Task: estimate the r2SCAN+rVV10 result for K2SnBr6 (Pnnm).
Answer: net spin moment 0.00 μB per atom

Q: What does r2SCAN meta-GGA give for FeSi2 (C2/m)?
A: The net spin moment is 0.04 μB per atom.